Calculations on tetragonal Sn5SSe4 (space group I4/m) (on the lattice of Pb5SSe4) with DFT-PBEsol yield a mean nearest-neighbor separation of 2.991 Å and a mean bond length between the Sn site and its 6 nearest neighbours of 3.028 Å.
Calculations on tetragonal Cd2Pd5Mg (space group I4/mmm) (on the lattice of MgPd5Zn2) with DFT-r2SCAN yield a mean nearest-neighbor separation of 2.668 Å and a mean bond length between the Cd site and its 12 nearest neighbours of 2.779 Å.
Calculations on cubic Ga4Co4Fe4NbTa3 (space group P-43m) (+3% biaxial strain in the (111) plane) with MVS yield an electronic density of states near the Fermi level (within about 0.4 eV) of 0.973 states/eV per atom, a near-EF spin polarization of -44.88 % and a maximum local spin moment of 2.090 μ_B.
Calculations on CsYO2 (space group P63/mmc) (at 10 GPa) with DFT-PBEsol yield a volume of 16.4 Å^3/atom.